Task: estimate the DFT-r2SCAN result for FeCrN2 [I-42d].
Answer: magnetic moment per atom 0.50 μ_B/atom

Task: estimate the DFT-r2SCAN result for CeAm5N6 [C2/m].
Answer: magnetic moment per atom 2.58 μ_B/atom